Simulation summary

We ran DFT-PBEsol on CuAg₃Co₃ (space group R3m) and found that its electronic density of states near the Fermi level (within about 0.2 eV) is 0.693 states/eV per atom, its spin polarisation of the electronic states near the Fermi level is -56.75 % and its largest on-site spin moment is 1.763 Bohr magnetons. We ran DFT (r2SCAN) on a slab cut parallel to the (110) plane of Zn₃PtCa (thickness ≈ 10 Å, indexed as {112} in the underlying tetragonal cell) and found that its electronic density of states near the Fermi level (within about 0.2 eV) is 0.372 states/eV per atom. We ran DFT-PBEsol on hcp Sn (space group P63/mmc) and found that its electronic density of states near the Fermi level (within about 0.2 eV) is 0.508 states/eV per atom and its mean Fermi speed is 12.50 10⁵ m/s. We ran r²SCAN+rVV10 on the (0001) surface plane of nickel(II) selenide (NiSe) (space group P6₃/m) (5.6 Å thick film) and found that its electronic density of states near the Fermi level (within about 0.2 eV) is 1.073 states/eV per atom. When ZnCoIr₂ (space group I4̄m2) is calculated with DFT (LDA), the electronic density of states near the Fermi level (within about 0.2 eV) is 0.871 states/eV per atom and the mean Fermi speed is 3.035 10⁵ m/s. When the Mo₆Nb(101̄0) surface (space group R3̄) (3.4 Å thick film) is calculated with r²SCAN+SOC, the electronic density of states near the Fermi level (within about 0.2 eV) is 1.219 states/eV per atom. When the (100) surface of SrNbO3 (space group Pnma) (11.3 Å film) is calculated with r²SCAN+rVV10, the electronic density of states near the Fermi level (within about 0.2 eV) is 0.407 states/eV per atom. We ran DFT (r2SCAN) on RhCaAsF (space group P4/nmm) and found that its electronic density of states near the Fermi level (within about 0.2 eV) is 0.466 states/eV per atom. When the (11-20) surface of TiPd4Al3 (space group R-3m) (8.7 Å film) is calculated with hybrid DFT (HSE06), the electronic density of states near the Fermi level (within about 0.2 eV) is 0.369 states/eV per atom. When the MoNb₂HfC₄(010) surface (space group C2/m) (6.3 Å thick film) is calculated with hybrid DFT (HSE06), the electronic density of states near the Fermi level (within about 0.2 eV) is 0.283 states/eV per atom. We ran hybrid DFT (HSE06) on InPt₂SrSb (space group P2₁/m) and found that its electronic density of states near the Fermi level (within about 0.2 eV) is 0.436 states/eV per atom. When a slab cut parallel to the (0001) plane of CuPt₂ (t ≈ 13 Å, outermost Pt atoms replaced with Ni) is calculated with PBEsol+SOC, the electronic density of states near the Fermi level (within about 0.2 eV) is 1.444 states/eV per atom, the largest on-site spin moment is 0.579 Bohr magnetons and the maximum on-site orbital magnetic moment (absolute value) is 0.073 Bohr magnetons. We ran optB88-vdW on a slab cut parallel to the (110) plane of GaRuMg (t ≈ 14 Å, outermost Ga atoms replaced with Sn) and found that its electronic density of states near the Fermi level (within about 0.2 eV) is 0.742 states/eV per atom. When a slab cut parallel to the (100) plane of GaScY (film thickness ~8 Å, plane indexed on the ordered lattice, Cd replacing the outermost Ga atoms) is calculated with DFT-PBEsol, the electronic density of states near the Fermi level (within about 0.2 eV) is 1.488 states/eV per atom. When AlCuPtMn (space group F4̄3m) is calculated with DFT-PBEsol, the electronic density of states near the Fermi level (within about 0.2 eV) is 0.486 states/eV per atom, the mean Fermi speed is 5.478 10⁵ m/s, the spin polarisation of the electronic states near the Fermi level is -26.48 %, the polycrystalline shear modulus in the Voigt-Reuss-Hill approximation is 36.06 GPa, the polycrystalline Young's modulus (Hill) is 100.9 GPa and the elastic stiffness coefficient c11 is 171.8 GPa. When the CoYSb₂(100) surface (space group P4/nmm) (8.5 Å thick film) is calculated with PBEsol+SOC, the electronic density of states near the Fermi level (within about 0.2 eV) is 0.649 states/eV per atom, the largest on-site spin moment is 0.692 Bohr magnetons and the maximum on-site orbital magnetic moment (absolute value) is 0.040 Bohr magnetons. When the NbTa₂VC₄(112̄0) surface (space group R3̄m) (7.7 Å thick film) is calculated with DFT (r2SCAN), the electronic density of states near the Fermi level (within about 0.2 eV) is 0.505 states/eV per atom. When a (11-20) film of PtAg3 (about 8 Å thick ({110} on the underlying cubic axes)) is calculated with HSEsol (remark: doubtful), the electronic density of states near the Fermi level (within about 0.2 eV) is 0.289 states/eV per atom. We ran DFT-PBEsol on the (11-20) surface of ScAu2AgGa2 (space group P-3m1) (6.7 Å film) and found that its electronic density of states near the Fermi level (within about 0.2 eV) is 0.546 states/eV per atom. We ran hybrid DFT (HSE06) on the InCu₃Au₂(101̄0) surface (space group P6̄2m) (4.2 Å thick film) (remark: doubtful) and found that its electronic density of states near the Fermi level (within about 0.2 eV) is 0.188 states/eV per atom. When GaCu₇Si₂ (space group I4/mmm) is calculated with DFT-PBEsol, the electronic density of states near the Fermi level (within about 0.2 eV) is 0.288 states/eV per atom. When the (010) surface of HfZrW2C4 (space group C2/m) (7.9 Å film) is calculated with DFT (r2SCAN), the electronic density of states near the Fermi level (within about 0.2 eV) is 0.416 states/eV per atom. When the CoYSi(100) surface (space group P4/nmm) (9.8 Å thick film) is calculated with DFT-PBEsol, the electronic density of states near the Fermi level (within about 0.2 eV) is 0.653 states/eV per atom. When Zr2TaGe6 (space group C222) is calculated with r²SCAN+rVV10, the electronic density of states near the Fermi level (within about 0.2 eV) is 0.273 states/eV per atom.